Simulation summary

pristine copper (111) substrate, surface Cu atom (bonded to 9 Cu, and to I of the adsorbate; level with the adsorbate-free surface's top heavy atom; one of 5 alike) beside reacted SiH2I2 (split into H2ISi (on Cu) and I (on Cu)), coverage 1.14 per nm²
functional: r²SCAN on r²SCAN+rVV10 geometries
remark: other products may be lower
Bader effective charge of copper in the ground state: 0.06 e
Bader atomic charge q(Cu) in the core-hole final state, hole charge counted: 0.56 e
initial-state Cu 2p3/2 CLS range over like atoms (max − min): 0.17 eV